{"compound": "HgTl₂SiSe₄", "space_group": "#121", "method": "r²SCAN+rVV10 and r²SCAN", "strongest Raman line [cm-1]": 113, "strongest Raman line percent of area": 44, "strongest Raman line efficiency [×10⁻⁹ per cm per sr]": 4300, "total Raman efficiency [×10⁻⁹ per cm per sr]": 10000, "mean electronic permittivity": 8.63}
{"compound": "GaNiAgF₆", "space_group": "#163", "method": "r²SCAN+U", "calculated band gap [eV]": 2.74}
{"compound": "In₂Ti₂N", "space_group": "#166", "method": "r²SCAN", "electron phonon coupling lambda": 0.59, "three lowest branches share of lambda [%]": 14, "superconducting temperature [K]": 3.5, "superconducting temperature anisotropic [K]": 7.7, "superconducting temperature by McMillan's formula [K]": 4.0, "superconducting temperature by Allen and Dynes formula [K]": 4.1}
{"compound": "Cs4Sb2O5", "space_group": "Cm", "method": "r²SCAN+rVV10 and r²SCAN", "strongest Raman line [cm-1]": 705, "strongest Raman line percent of area": 22, "strongest Raman line efficiency [×10⁻⁹ per cm per sr]": 95, "total Raman efficiency [×10⁻⁹ per cm per sr]": 430, "mean electronic permittivity": 3.22}
{"compound": "CsB3O5", "space_group": "P212121", "system": "holes", "method": "r²SCAN with spin–orbit coupling", "remark": "The holes are so heavy that they may hop rather than move in bands, which the calculation assumes", "Seebeck coefficient at 300 K (doping 1e+18 per cm³) [μV/K]": 749, "Seebeck coefficient at 300 K (doping 1e+19 per cm³) [μV/K]": 551, "Seebeck coefficient at 300 K (doping 1e+20 per cm³) [μV/K]": 353, "Seebeck coefficient at 300 K (doping 1e+21 per cm³) [μV/K]": 161}
{"compound": "AuN₂Te", "space_group": "#2", "method": "r²SCAN with spin–orbit coupling", "remark": "The undoped crystal's own electrons and holes change the coefficient by 10 μV/K or more up to 10¹⁸ per cm³ at 600 K and up to 10¹⁹ at 900 K, and the second set's often at heavier doping and lower temperature too. Those values hang on the gap, and on giving electrons and holes the same relaxation time. r2SCAN usually makes a gap too narrow. HSE06 gives these bands a gap of 1.13 eV", "undoped Seebeck coefficient (best conducting, 600 K) [μV/K]": -274, "undoped Seebeck coefficient (best conducting, 900 K) [μV/K]": -226, "undoped Seebeck coefficient (second, 600 K) [μV/K]": 390, "undoped Seebeck coefficient (second, 900 K) [μV/K]": 293, "undoped Seebeck coefficient (third, 600 K) [μV/K]": -666, "undoped Seebeck coefficient (third, 900 K) [μV/K]": -482}
{"compound": "YAgTe2O8", "space_group": "I-4", "system": "at 600 K", "method": "r²SCAN", "frequency below which heat is carried (50%) [cm-1]": 50, "frequency below which heat is carried (90%) [cm-1]": 233}
{"compound": "PtMnGeO₆", "space_group": "#163", "method": "r²SCAN+U", "rms displacement along one axis at 0 K (Mn) [Å]": 0.034, "rms displacement along one axis at 0 K (Pt) [Å]": 0.024, "rms displacement along one axis at 0 K (Ge) [Å]": 0.032, "rms displacement along one axis at 0 K (O) [Å]": 0.050}